{"compound": "Sb_6 cluster supported on a MoS2 monolayer", "system": "before reaction with the surface", "method": "GGA-PBEsol", "remark": "the same calculation in r2SCAN+rVV10 missed its lab check; the flat form isn't level", "energy of the heaped or upright form less the flat-lying form [eV]": -1.86}
{"compound": "supported Rh cluster of 3 atoms on α-SiO2(101) (cristobalite) with 4.9 single SiOH/nm²", "system": "before reaction with the surface", "method": "rev-vdW-DF2", "remark": "the same calculation in r2SCAN+rVV10 missed its lab check; may include a change of the surface itself; rests on an intact structure that is metastable against reacting with the surface; the flat form isn't level", "energy of the heaped or upright form less the flat-lying form [eV]": -0.24}
{"compound": "a 6-atom Co cluster on TiN(111), with a full layer of O in the places of the next N", "system": "unreacted with the surface", "method": "r2SCAN+rVV10", "remark": "this method missed its lab check; an idealized termination", "energy of the heaped or upright form less the flat-lying form [eV]": -0.51}
{"compound": "supported cluster of 6 tungsten atoms on bare β-Si3N4(0001)", "system": "before reaction with the surface", "method": "rev-vdW-DF2", "remark": "the same calculation in r2SCAN+rVV10 missed its lab check; rests on an intact structure that is metastable against reacting with the surface; the surface is metastable, as it has a lower form; the flat form isn't level", "energy of the heaped or upright form less the flat-lying form [eV]": -0.31}
{"compound": "Pt_3 on clean distorted-cubic TaN(100)", "system": "before reaction with the surface", "method": "r2SCAN+rVV10", "remark": "this method missed its lab check; the slab's magnetism may be an artefact; a soft, vacancy-free slab, unlike the real crystal", "energy of the heaped or upright form less the flat-lying form [eV]": 1.26}
{"compound": "cluster of 3 Pd atoms on Si(111) with each top Si atom bonded to one CH3", "system": "before reaction with the surface", "method": "r2SCAN+rVV10", "remark": "this method missed its lab check; may include a change of the surface itself; a lower flat form between the capping groups may have been missed; rests on an intact structure that is metastable against reacting with the surface; the flat form may be barely stable, or a saddle", "energy of the heaped or upright form less the flat-lying form [eV]": -1.03}
{"compound": "a 2-atom Rh cluster on fluorinated α-Al2O3(0001), with 15.3 bridging F per nm²", "system": "unreacted with the surface", "method": "GGA-PBEsol", "remark": "the same calculation in r2SCAN+rVV10 missed its lab check; the flat form isn't level", "energy of the heaped or upright form less the flat-lying form [eV]": -0.05}
{"compound": "4-atom In cluster on Ru(0001), with a full layer of H in fcc hollows", "system": "before reaction with the surface", "method": "r2SCAN+rVV10", "remark": "this method missed its lab check", "energy of the heaped or upright form less the flat-lying form [eV]": 0.32}